SrRh₆Sb₃As (P6̄m2), platinum-for-rhodium substitution (11-fold site), sublattice concentration 1/18 | HISS | D(E) averaged from about 0.4 eV below to about 0.4 eV above E_F: 0.328 states/eV per atom
YInGaN₃, film with its surfaces parallel to the (100) planes, thickness t ≈ 11 Å (ordered-cell indices) | LDA | E_vac − E_CBM: 4.80 eV
GdF3 (Pnma), (100) surface, 9.8 Å film | HSEsol | E_vac − E_VBM: 8.94 eV
Ti₅C₃P₂ (R3̄m), oxygen-for-carbon substitution (site 1 of 2), sublattice concentration 1/12 | PBEsol | substitutional energy: -3.62 eV
Nb₂CuSi₂ (Immm) | r²SCAN | a: 3.693 Å | unit-cell edge length b: 5.152 Å | lattice parameter c: 7.622 Å | density: 6.996 g cm⁻³ | average nearest-neighbor distance ⟨d_NN⟩: 2.454 Å | shortest interatomic distance: 2.307 Å
LaNiSb2 (P4/nmm), neutral Sb-on-Ni antisite, 32-atom cell | HSE06 | D(E) averaged from about 0.4 eV below to about 0.4 eV above E_F: 0.385 states/eV per atom
L12 MnNi₃ | vdW-DF | D(E) averaged from about 0.2 eV below to about 0.2 eV above E_F: 1.030 states/eV per atom | Fermi velocity averaged over the Fermi surface: 2.355 10⁵ m/s | spin polarisation near the Fermi level: 8.66 % | maximum spin magnetic moment on a single atom: 3.154 μ_B [experiment: ordered moment 3.18 μB (Cu3Au type, ordered, for Mn, 298 K, neutron diffraction)]
KSmF₄ (001) surface (Pnma), film 7.7 angstroms in thickness | HSE06 | E_vac − E_VBM: 7.78 eV
ordered InP₀.₅Sb₀.₅ (Pm), neutral indium-on-phosphorus antisite defect (site 2 of 3), 24-atom host supercell | MS0 | theoretical HOMO-LUMO gap: 0.000 eV
Ti₂Sn (I4/mmm) | vdW-DF2 (remark: doubtful: it includes the strain energy of another functional's geometry) | E_f: -0.04 eV per atom
Ti₁₀VSb₅ (C2) | MS-PBEl | D(E) averaged from about 0.4 eV below to about 0.4 eV above E_F: 0.923 states/eV per atom
SnS₂ (C2/m), bismuth-for-sulfur substitution, sublattice concentration 1/24 | r2SCAN+D3(BJ) | total spin magnetic moment of the cell: 1 μ_B | maximum spin magnetic moment on a single atom: 0.435 μ_B
Pb₂SnSSe₂ (112̄0) surface (P3̄m1), film 8.5 angstroms in thickness | HISS | theoretical direct band gap: 1.680 eV
Sr₄CaZn (P4/mmm) | PBEsol | incompressibility: 17 GPa
LaSb2 (P21/c), (010) surface, 14.5 Å film | MACE-MPA-0 (machine-learned potential) | surface energy σ: 0.51 J/m²
ScBi₄SbTe₉ (Cm) | r2SCAN+rVV10 | electron effective mass m*: 0.26 m₀
SnCSi₈ (Cm) | r²SCAN | E_f: 0.19 eV per atom
Y₃Ru₂Ni (P4/mmm), neutral vacant yttrium site (14-fold site), 24-atom supercell, referenced to the pure elements | HSE06 (remark: doubtful: it includes the strain energy of another functional's geometry) | energy of formation: 5.74 eV
FeCo₄ (101) surface (I4/m), film 7.6 angstroms in thickness | EAM (force field) | surface energy σ: 2.24 J/m²
Ca2MgPt4Sn3 (P-4m2), neutral Sn interstitial, 30-atom cell | PBEsol | D(E) averaged from about 0.4 eV below to about 0.4 eV above E_F: 0.440 states/eV per atom
MoAlN2 (P3m1), (11-20) surface, 9.0 Å film | rev-vdW-DF2 | electron work function: 3.99 eV
CoPt5, (110) film, about 8 Å thick ({100} on the underlying cubic axes), with Ni for the outermost Co | r²SCAN | net spin moment: 0.47 μB/atom
Ni₃AgAl₄ (110) surface (P4/mmm), film 6.1 angstroms in thickness | HSE06 (remark: doubtful: it includes the strain energy of another functional's geometry) | surface energy σ: 1.51 J/m²
Al₃BNP₃ (010) surface (Cm), film 3.5 angstroms in thickness | r2SCAN+D4 | E_vac − E_CBM: 3.44 eV
LuSi₂TaO₈ (I4̄m2), neutral vacant oxygen site (site 2 of 2), 36-atom host supercell | PBEsol | theoretical widest band gap in the vicinity of the Fermi level: 1.723 eV | theoretical HOMO-LUMO gap: 1.723 eV
SrN₆ (Fddd), neutral vacant nitrogen site (2-fold site), 56-atom host supercell | vdW-DF-cx | theoretical widest band gap in the vicinity of the Fermi level: 3.543 eV | theoretical HOMO-LUMO gap: 0.193 eV
Cs₂RhF₄Cl₂ (100) surface (I4/mmm), film 6.9 angstroms in thickness | PBEsol | maximum spin magnetic moment on a single atom: 0.602 μ_B
Zr3SnN (Cmcm), P substituting for N, 1 in 6 | r²SCAN | a: 3.542 Å | unit-cell edge length b: 11.73 Å | lattice parameter c: 9.093 Å | average bond length at the dopant site (6 nearest neighbors): 2.502 Å | change in cell volume per atom: 2.776 %
K₂MnCl₄Br₂ (101) surface (I4/mmm), film 5.7 angstroms in thickness | HISS | E_vac − E_VBM: 7.71 eV
ordered Mg₀.₆Zn₀.₄ (C2/m), cadmium-for-zinc substitution, sublattice concentration 1/12 | PBEsol | substitutional energy: 0.05 eV
Na3VBr6 (C2), neutral Br vacancy (site 2 of 3), 30-atom cell | HSEsol | theoretical HOMO-LUMO gap: 0.703 eV | total spin magnetic moment of the cell: 7 μ_B | maximum spin magnetic moment on a single atom: 2.618 μ_B
Zn₄Hg₄TeSSe₆ (Pm) | MACE-MPA-0 (machine-learned potential) | modulus of rigidity (Hill average): 14.99 GPa | modulus of elasticity (Hill average): 40.48 GPa | highest phonon frequency at q = 0 for the cell used in the calculation: 255.0 cm⁻¹ | mixing energy relative to Zn₂Hg₂SSe₃ and Zn₂Hg₂TeSe₃ in the R3m structure: 2.287 meV/atom | Poisson's ratio (Voigt–Reuss–Hill average): 0.350 | polycrystalline longitudinal sound velocity: 3.178 km/s